Calculated properties

| Crystal | Case | Theory | Remark | Result |
|---|---|---|---|---|
| amorphous phase of GeSe$_2$ | reaction Se-Se + H2S → Se-SH + H-Se of one molecule with one Se-Se bond, at one 2.36 Å bond picked as typical, with the attacked Se bonded to 1 Se and 1 Ge, and the leaving Se to 1 Ge and 1 Se at an angle of 98° to the bond | r²SCAN+rVV10 | this method missed its lab check on reaction energies; a learned potential made the glass | Gibbs free energy of reaction at 25 °C with each gas at 1 bar 0.83 eV; Gibbs free energy of reaction at 400 °C with each gas at 1 bar 1.38 eV; Gibbs free energy of reaction at 900 °C with each gas at 1 bar 2.06 eV |
| 3.12 cat.% Sr-doped tetragonal HfO$_2$ (P42/nmc) with 1.56% compensating plus 3.12% uncompensated vacancies on the O sites | stress-free, one quasi-random Hf31SrO61 cell | HSE06 hybrid DFT | not checked against measurements; the tetragonal cell is distorted, and is tetragonal only on average | shortest pseudocubic lattice parameter 5.084 Å; intermediate pseudocubic lattice parameter 5.094 Å; longest cell edge in the pseudocubic setting 5.157 Å |